SiC (carborundum) [P63mc], O interstitial at the Si-core 90° basal Shockley partial dislocation, 4H polytype, Burgers vector 1/3⟨1-100⟩, line along ⟨11-20⟩, glide plane (0001), core structure: glide set, with the single-period reconstruction, one defect per 12.3 Å of line
functional: HSE06 on r²SCAN geometries
remark: not checked against measurements
thermodynamically stable defect charge state at the core, midgap Fermi level: 0.00 e
lowest-formation-energy charge state in the bulk crystal, EF at midgap: 0.00 e
(+2/0) transition level above the bulk valence band maximum for the defect at the dislocation core: 0.90 eV
ε(0/-2) − E_VBM in the bulk: 2.50 eV